Calculated properties

Calculations on Li4IrO5 (I4/m) with r2SCAN meta-GGA yield a modulus of rigidity (G) of 64 GPa and an E of 152 GPa. Calculations on Ca2PrRh (Cmcm) with r2SCAN meta-GGA yield a modulus of rigidity (G) of 17 GPa and an E of 43 GPa. With r2SCAN+rVV10, we obtain for K2Pb2Ge2O7 (P-3) a modulus of rigidity (G) of 26 GPa and an E of 66 GPa. With r2SCAN meta-GGA, we obtain for AgCdCr4Se8 (F-43m) a modulus of rigidity (G) of 18 GPa and an E of 50 GPa. Calculations on TlIn5S6 (P21/m) with r2SCAN meta-GGA yield a modulus of rigidity (G) of 19 GPa and an E of 49 GPa. Calculations on Hf6In2N (Fm-3m) with r2SCAN meta-GGA yield a modulus of rigidity (G) of 46 GPa and an E of 123 GPa. Calculations on Ca2FeSbO6 (P21/m) with r2SCAN meta-GGA yield a modulus of rigidity (G) of 87 GPa and an E of 221 GPa. With r2SCAN+rVV10, we obtain for As3Te2 (R-3m) a modulus of rigidity (G) of 14 GPa and an E of 37 GPa. With r2SCAN meta-GGA, we obtain for LiAg3O4 (P-43n) a modulus of rigidity (G) of 22 GPa and an E of 63 GPa. With r2SCAN meta-GGA, we obtain for ordered MgSe0.2S0.8 (C2/m) a modulus of rigidity (G) of 55 GPa and an E of 133 GPa. With r2SCAN+rVV10, we obtain for indium bismuthide (InBi) (Fm-3m) a modulus of rigidity (G) of 11 GPa and an E of 30 GPa. With r2SCAN meta-GGA, we obtain for Er2Rh3Si (R-3m) a modulus of rigidity (G) of 63 GPa and an E of 167 GPa. Calculations on Ca2Sb2Te5 (P-3m1) with r2SCAN+rVV10 yield a modulus of rigidity (G) of 21 GPa and an E of 53 GPa. Calculations on AgRhS2 (R-3m) with r2SCAN+rVV10 yield a modulus of rigidity (G) of 24 GPa and an E of 66 GPa. With r2SCAN meta-GGA, we obtain for Y2AuGa3 (P3m1) a modulus of rigidity (G) of 53 GPa and an E of 133 GPa. Calculations on Tl2CdGeTe4 (I-42m) with r2SCAN+rVV10 yield a modulus of rigidity (G) of 13 GPa and an E of 35 GPa. With r2SCAN meta-GGA, we obtain for Tm3GaC (Pm-3m) a modulus of rigidity (G) of 80 GPa and an E of 187 GPa. With r2SCAN meta-GGA, we obtain for DyMnFe (Imma) a modulus of rigidity (G) of 29 GPa and an E of 75 GPa. With r2SCAN+rVV10, we obtain for ordered Mg0.5Cd0.5Se (Pmn21) a modulus of rigidity (G) of 16 GPa and an E of 43 GPa. Calculations on NiAsO3 (P21/c) with r2SCAN+U yield a modulus of rigidity (G) of 32 GPa and an E of 85 GPa. With r2SCAN meta-GGA, we obtain for ScFe10Si2 (C2/m) a modulus of rigidity (G) of 78 GPa and an E of 199 GPa. Calculations on In3Te2 (R-3m) with r2SCAN meta-GGA yield a modulus of rigidity (G) of 19 GPa and an E of 47 GPa. Calculations on NaBa4Cd3 (P4/mmm) with r2SCAN meta-GGA yield a modulus of rigidity (G) of 10 GPa and an E of 25 GPa. Calculations on Si2BP (I-42d) with r2SCAN+rVV10 yield a modulus of rigidity (G) of 106 GPa and an E of 248 GPa.